Formula, Space group, Method, Remark, Energy of mixing from Sc3Zr and Sc3Hf in the I4/mmm structure [meV/atom]
Sc9Hf2Zr, Immm, vdW-DF-C09, doubtful: it includes the strain energy of another functional's geometry, 0.126